Calculated properties

MnSiF6 (space group P312, no. 149) by r2SCANh → magnetic moment 0.00 μB per atom
Sr2ThHfO6 (space group P21/c, no. 14) by r²SCAN → magnetic moment 0.00 μB per atom